Task: estimate the r2SCAN with semicore states result for a Ga atom (bonded to 4 O at 1.80 to 1.94 Å) in a-InGaZnO4 at a low density of 5.53 g/cm³ (quenched, defect-free, sample ID 2) (remark: such values missed their lab check; a learned potential made the glass; the sign means little, as η is near 1).
Answer: quadrupole coupling C_Q of ⁷¹Ga -23.2 MHz